Computed values

| formula | symmetry | system | functional | remark | result |
|---|---|---|---|---|---|
| O vacancy near the interface of the (001) face of monoclinic ZrO2 on amorphous SiO2 | - | 5.9 Å into the monoclinic ZrO2 from interface 2, at a site bonded to 3 Zr | HSE | one site in one model; this method missed its lab check | vertical level above the valence band of monoclinic ZrO2, charge -1 to -2 5.70 eV; structural relaxation energy after vertical charging, q = -1 to q = -2 0.50 eV; vertical level above the valence band of monoclinic ZrO2, charge -2 to -1 4.53 eV; structural relaxation energy after vertical charging, q = -2 to q = -1 0.68 eV; 1D configuration coordinate offset ΔQ, charge states -1/-2 2.0 amu^½ Å |
| Mn substituting for Al at the coincidence interface of RuAl(110) with O-terminated α-quartz SiO2(0001) | - | one solute atom per 1.26 nm², matched at 10:6 surface cells, rotated by 0°, SiO2 strained by 1.1% and -1% | r²SCAN | not checked against measurements; an idealized interface, with no sites tried inside the SiO2; the partner has distorted; the host has moments that may be an artifact; the interface was relaxed in a higher electronic state; the conductor would break within itself first; the fracture surfaces are metastable; the bare oxygen-rich face may have a lower form | free surface segregation energy, bulk RuAl substitutional site → RuAl fracture surface (negative when surface-bound) -0.49 eV |
| amorphous oxide of In and Ga in the atomic ratio 1:5 | - | Ga atom (bonded to 5 O; 2.83 Å from the defect) at an O vacancy (charge +2; the missing O was bonded to 1 In and 2 Ga; nearest metals Ga at 2.2 Å, Ga at 2.4 Å, Ga at 2.8 Å, Ga at 2.8 Å and In at 2.9 Å) | r²SCAN | not checked against measurements; a learned potential made the glass; without the cell's charged background, about 0.2 eV higher per unit of positive charge; with the core hole its sign may differ | Ga 1s binding energy shift in the initial-state approximation, relative to the Ga mean in the pristine film -0.36 eV; Ga 1s BE shift (initial state only, same atom, defective minus pristine) 0.15 eV |
| HF/H3PO4 attack on the Si–O bond of Si(NH2)3–OSiH3 (SiON cluster model) in water | - | 3 further explicit waters, etchant at 1 mol/L, its parts already together, associative path | PBE0-D3(BJ)/SMD//B3LYP-D4 | this method missed its lab check; probably overstates the barrier, as another protonated group would leave first; a deeper minimum may come first, from which it would be higher | free energy of activation ΔG_act (25 °C, max. rise from reactants or any prior minimum) 95.7 kJ mol⁻¹; decadic logarithm of the Eyring–Polanyi rate per bond in s⁻¹ at 25 °C with the pre-formed etchant complex at 1 mol dm⁻³ -4.0 |
| PH3 adsorbed on a bare RuO2(110) slab | - | coverage 0.85 per nm², intact | r2SCAN+rVV10 | the slab's magnetism is unchecked; the slab's magnetism is probably much exaggerated; at best metastable, as a reacted form is lower in r2SCAN+rVV10 | distortion energy of the surface on adsorption 0.20 eV; distortion energy of the adsorbate, E_dist,ads 0.12 eV; interaction energy of adsorbate and substrate frozen in their adsorbed geometries -1.95 eV; E_ads,nl (nonlocal dispersion part of the adsorption energy) -0.24 eV; adsorption-induced change in zero-point energy 0.10 eV; harmonic wavenumber of the highest-frequency adsorbate mode 2466 cm-1 |
| Si | - | substitutional As impurity next to a substitutional S impurity, charge 0, spin 1/2, about Cs symmetry, nucleus: Si with 4 Si at 2.36 to 2.37 Å, 5.88 Å from the atom with the most spin, mean of 2 alike | r2SCAN on HSE06 geometries | the cell is far too small for this state | spin density integrated over the atom's Voronoi cell 0.009 electrons |
| 4H-SiC | - | Si self-interstitial, 4H polytype, charge +1, spin 1/2, about C1 symmetry, nucleus: Si with 4 C at 1.82 to 2.03 Å and 1 Si at 2.35 Å, 3.43 Å from the atom with the most spin | r2SCAN on HSE06 geometries | this charge is never the stable one; probably depends on the cell's size; sensitive to the k-mesh | spin density integrated over the atom's Voronoi cell 0.068 electrons |
| rhodium silicide (RhSi) | Pnma, no. 62 | Be replacing Rh, rich limits set by the pure elements or spontaneous vacancies, ignoring other compounds | RPBE on r2SCAN geometries | not checked against measurements | defect formation energy of dissolved Be, Rh-rich chemical potentials, bulk Be reference 2.10 eV; defect formation energy of dissolved Be, Si-rich chemical potentials, bulk Be reference 0.52 eV |
| RuAl intermetallic | Pm-3m, no. 221 | vacancy-mediated migration of Bi, on Al's site, paired with a vacancy of Al | r²SCAN | a structure wasn't relaxed in its final electronic state | QB(Bi, TS) from Bader charge analysis 0.36 e; magnetic moment of Bi at the transition state 0 Bohr magnetons; relaxation volume ΔV_rel at the transition state 11.5 Å3; d_min(Bi-Ru) at the TS 2.63 Å; d_min(Bi-Al) at the TS 3.05 Å |
| cubic Y2O3 | Ia-3, no. 206 | F replacing O next to N replacing O, charge +1, spin 1/2, about C1 symmetry, nucleus: O with 4 Y at 2.25 to 2.36 Å, 2.99 Å from the atom with the most spin | r2SCAN on HSE06 geometries | - | e²qQ/h for ¹⁷O -0.68 MHz; spin density integrated over the atom's Voronoi cell 0.016 electrons |
| orthorhombic Pmc2₁ MgZnO2 with Si at 2.6×10²¹ cm⁻³ on 12.5% of Zn sites | - | ordered alloy, periodic array of neutral dopants, at the undoped r2SCAN lattice, site symmetry m, no spin-orbit coupling | HSE06 on r2SCAN geometries | not checked against measurements; the host is distorted throughout the cell; the valence band edge is ill-defined | computed center of gravity of the in-gap impurity band relative to the valence-band maximum 2.84 eV; computed lowest energy of the dopant-induced band in the gap, referenced to the top of the valence band 2.25 eV; computed E_max(in-gap impurity band) − Ev 2.98 eV; proportion of in-gap impurity band states occupied by electrons 100 %; fraction of the in-gap impurity band localized on Si 2 %; contribution of the atoms neighboring Si to the in-gap impurity band 2 % |
| polar orthorhombic (Pca21) ZrO2 with Sr on 3.12% of the cation sites, compensating vacancies on 1.56% of the O sites and uncompensated vacancies on 3.12% of the O sites | - | stress-free, one quasi-random Zr31SrO61 cell | r2SCAN+rVV10 | - | mean Born charge of strontium 2.81 e; mean Born charge of zirconium 5.25 e; mean Born charge of oxygen -2.71 e |
| initially bare (110)-oriented rutile SnO2 after a surface uptake of 0.8 × 10¹⁴ HF/cm² | - | 1.29 nm² cell | r2SCAN+rVV10 | from a provisional projection; sensitive to the slab's thickness | mean ICOHP of the intact Sn–O back bonds before modification, for surface Sn bonded to 1 F of the added atoms -5.00 eV; avg. ICOHP (Sn–O back bonds, intact), after modification, surface Sn bound to 1 added F -4.47 eV |
| α-cristobalite SiO2(101) with 4.9 single silanols per nm² | - | band of the torsion of OH bonded to Hf (one mode per cell) at the reacting site after the step Hf-O-H* + SiMe3(NMe2) → Hf-O-SiMe3* + HNMe2 (earlier: HfCl4 binds at O-H and loses Cl as HCl, then H2O replaces the grafted group's Cl with OH, releasing HCl (three times)), 1.6 nm² cell | GGA-PBEsol | not checked against measurements; another conformer than in r2SCAN+rVV10; a dipole slope is far from the other methods'; the product may have lower forms; less sure, as it couples to atoms that were held; rough, from few k-points | integrated IR absorption intensity per cell, summed over both in-plane polarisations 35 km/mol |
| reaction Al(N(CH3)2)2(hfac)* → Al(N(CH3)2)(hfac)* + N(CH3)2* on Al/Cu-terminated η2-CuAl(001) (axes b < c < a) | - | hfac: hexafluoroacetylacetonate | harmonic transition-state theory on r2SCAN+rVV10//rev-vdW-DF2 | the same calculation in rev-vdW-DF2 missed its lab check on barriers | log10 of the forward rate coefficient in s⁻¹ at 200 °C 4.7; log10 of the forward rate coefficient in s⁻¹ at 300 °C 6.1; log10 of the forward rate coefficient in s⁻¹ at 400 °C 7.1; log10 of the reverse rate constant in s⁻¹ at 300 °C, per site at unit coverages 4.8; log₁₀ of the surface reaction probability per collision from the gas phase at 300 °C 0.0 |
| clean GaAs(110) surface | - | C atom (bonded to 3 H and N; C-N 1.47 Å; one of 2 alike) of intact adsorbed Sn(NMe2)4, coverage 0.74 per nm² | PBEsol ΔSCF on r2SCAN+rVV10 geometries | not checked against measurements; partly dissociated, with a bond stretched by over 18% | C 1s core-level shift relative to C bonded to 3 H and N in gas-phase Sn(NMe2)4 -0.92 eV |
| hydroxylated monoclinic HfO2(001) surface bearing 7.6 bridging OH per nm² | - | reaction O-H* + O-Ta(NMe2)4* → (O)2Ta(NMe2)3* + HNMe2 (later ligand exchange; following O-H* + Ta(NMe2)5 → O-Ta(NMe2)4* + HNMe2; the grafted Ta is bonded to two O and one OH of the surface), 1.06 nm² cell | rev-vdW-DF2//r2SCAN+rVV10 | not checked against measurements; other bonds change too | reaction energy ΔE with the products at infinite separation -0.24 eV; desorption energy of the gaseous byproduct 0.62 eV |
| Ti | P63/mmc, no. 194 | Cl_i migration, in the fastest direction, within the (001) plane, under 1 bar of Cl2, as if the solution stayed dilute and no compound formed | PBEsol + harmonic transition-state theory on rescaled r2SCAN geometries and vibrations | not checked against measurements; beyond the dilute limit, so only a formal value | common logarithm of the permeability coefficient in atoms per metre per second at 100 °C 12.2; common logarithm of the permeability coefficient in atoms per metre per second at 400 °C 14.5; common logarithm of the permeability coefficient in atoms per metre per second at 800 °C 15.7 |
| copper at a Σ = 19 (331)[1-10] symmetrical tilt boundary in an fcc aluminum bicrystal | - | one solute atom per 0.87 nm² | GGA-PBEsol | only its sign in r2SCAN was checked against measurements | Rice-Wang change in cleavage work per impurity atom (negative when embrittling), impurity left in place on cleavage 0.57 eV |
| ordered Hf0.5Zr0.5O2 | Pc, no. 7 | C replacing O next to Mg replacing Hf, polar orthorhombic phase, Hf and Zr in alternate (001) planes, charge -1, spin 1/2, on the O site with 2 Hf and 1 Zr at a mean 2.11 Å, about C1 symmetry, nucleus: Hf with 6 O at 2.10 to 2.38 Å and 1 C at 2.21 Å, 2.21 Å from the atom with the most spin | r2SCAN on HSE06 geometries | the isotropic part lacks core polarization | isotropic hyperfine coupling constant of ¹⁷⁷Hf 101 MHz; axial part (A∥ − A_iso)/2 of the ¹⁷⁷Hf hyperfine tensor 8.26 MHz |
| amorphous oxide of In and Ga in the atomic ratio 1:2 | - | Ga atom (bonded to 4 O at 1.82 to 1.99 Å), defect-free, quenched sample 4 | r2SCAN with semicore states | such values missed their lab check; a learned potential made the glass | ⁷¹Ga quadrupole coupling constant (C_Q) -30.8 MHz |
| gaseous Mo(O2CH)2 | - | name: bis(formato)molybdenum | binary-encounter-Bethe (BEB) theory on G0W0 levels//ωB97X-D3(BJ) | not checked against measurements | electron-impact total ionization cross section (TICS) at 10 eV 0.270 Å²; electron-impact total ionization cross section (TICS) at 12 eV 0.800 Å²; electron-impact total ionization cross section (TICS) at 15 eV 2.36 Å²; electron-impact total ionization cross section (TICS) at 20 eV 5.25 Å²; electron-impact total ionization cross section (TICS) at 30 eV 9.80 Å²; electron-impact total ionization cross section (TICS) at 50 eV 14.0 Å² |
| amorphous multicomponent oxide with In, Ga and Zn cations in a mole ratio of 1:1:2 | - | Ga atom (bonded to 5 O; 3.56 Å from the defect) at interstitial H (charge -1; as H on metal; nearest metals Zn at 1.7 Å, Ga at 1.7 Å, Zn at 2.6 Å, Ga at 3.2 Å and In at 3.3 Å) | r²SCAN | not checked against measurements; a learned potential made the glass; usually not the lowest form at this charge; includes a lasting rearrangement of the glass; without the cell's charged background, about 0.2 eV higher per unit of positive charge; with the core hole its sign may differ | Ga 1s binding energy shift in the initial-state approximation, relative to the Ga mean in the pristine film 0.09 eV; Ga 1s BE shift (initial state only, same atom, defective minus pristine) 0.06 eV |
| amorphous In2O3 | - | one H2 molecule | transition-state theory on r2SCAN on r2SCAN+rVV10 geometries | not checked against measurements; a learned potential made the glass; for the intact gas, which may also react with the glass; uncertain by an order of magnitude or more; a real film may be far more permeable; in some cells a lower path may be missing, or the barrier is only a lower bound for its path | median log10 gas permeability over 5 cells (mol·m⁻¹·s⁻¹·Pa⁻¹, dilute limit, 25 °C) -51.8; median log10 gas permeability over 5 cells (mol·m⁻¹·s⁻¹·Pa⁻¹, dilute limit, 200 °C) -37.7; median log10 gas permeability over 5 cells (mol·m⁻¹·s⁻¹·Pa⁻¹, dilute limit, 400 °C) -30.6 |
| splitting of surface-bound HCN into surface-bound CH and N on the Al/Co-terminated (110) face of CoAl already carrying 14.3 adsorbed aluminum atoms per square nanometer | - | 0.91 nm² cell | harmonic transition-state theory on r2SCAN+rVV10//rev-vdW-DF2 | the same calculation in rev-vdW-DF2 missed its lab check on clean surfaces' barriers; the slab's lower magnetic state isn't used | log10 of the forward rate coefficient in s⁻¹ at 200 °C 5.0; log10 of the forward rate coefficient in s⁻¹ at 300 °C 6.5; log10 of the forward rate coefficient in s⁻¹ at 400 °C 7.5; log₁₀ of the surface reaction probability per collision from the gas phase at 300 °C 0.0 |
| reaction Ru(CH2CHCHCH2)(PhEt)* → Ru(CH2CHCCH2)(PhEt)* + H* on Ru(10-15) precovered with 1.2 PhEt per nm² | - | 1.69 nm² cell, PhEt: ethylbenzene | RPBE//rev-vdW-DF2 | - | saddle-point energy with respect to the gaseous reactant -0.99 eV |
| ZrSi2 | Cmcm | randomly placed Si atoms on Zr sites, 11.8 per 100 lattice sites, or 35% of the Zr sites | LDA on PBEsol geometries | the lattice partly rebuilt itself on relaxing; not fully relaxed | electronic density of states at the Fermi energy, N(EF) 0.31 states/(eV atom) |
| amorphous oxide of In and Zn in the atomic ratio 1:2 | - | O atom (bonded to 1 In and 3 Zn; 3.62 Å from the defect) at an O vacancy holding one H (charge -1; as H on metal; the missing O was bonded to 4 Zn; nearest metals Zn at 1.8 Å, Zn at 1.8 Å, Zn at 2.0 Å, Zn at 2.1 Å and Zn at 2.9 Å) | LAK on r2SCAN geometries | such values missed their lab check; a learned potential made the glass; it may ionize in a larger cell; metals trap two of the electrons, and in HSE06 such forms are almost never as stable as charge +1 | nuclear quadrupole coupling constant C_Q of ¹⁷O 2.57 MHz |
| aqueous cleavage of the In-O bond of In(OH)2(H2O)-OSn(OH)3 (a cluster model of an oxide of In, Ga, Zn or Sn, such as IGZO or ITO) by H2O2 (keeping its O-O bond) | - | 3 further explicit waters, etchant at 1 mol/L, a path on which the metal first binds the new group | ωB97M-V/C-PCM//B3LYP-D4 | this method missed its lab check; the change with temperature is unreliable; the metal has fewer neighbors than in many solids, so may react far more easily than its film; the metal may hold too few waters; ωB97M-V's barriers on metals are below measured ones; forms with a further bridge, which can be much lower, were left out | base-10 logarithm of the per-bond Eyring rate in s⁻¹ at 80 °C and an etchant concentration of 1 mol L⁻¹ 5.3 |
| GeSe2 in the amorphous state | - | one Ne atom, at one cell's lowest site, centred 3.33 Å from the nearest atom of the undisturbed glass, closest contact Ne to Se 3.34 Å | r2SCAN+rVV10 | not checked against measurements; a learned potential made the glass | E(host + dissolved gas) − E(host) − E(free gas) -0.13 eV; solution-energy zero-point correction ΔE_ZPE 0.01 eV |
| aluminum nitride (AlN) | - | Ca replacing Al next to Ge replacing Al, charge +1, spin 1/2, about C1 symmetry, nucleus: Ge with 4 N at 1.81 to 1.88 Å, part of the defect, 5.25 Å from the atom with the most spin | r2SCAN on HSE06 geometries | - | germanium-73 quadrupole coupling constant (QCC) 18.4 MHz; spin density integrated over the atom's Voronoi cell 0.000 electrons |
| reaction NiCp(NO)* → Ni(NO)* + (Cp)* on Ni/Si-terminated NiSi(111) precovered with 2.6 N(CH3)2 per nm² | - | 1.16 nm² cell | rev-vdW-DF2 | this method missed its lab check on clean surfaces' barriers; the layer rearranges into a higher form than its reference, and a lower one may exist; the path may rise further; only an estimate, as no saddle converged | saddle-point energy with respect to the gaseous reactant -0.54 eV |